Calculated properties

Task: estimate the HSEsol result for the (100) surface of TiTa2Ge2 (space group P4/mbm) (10.1 Å film).
Answer: work function 4.33 eV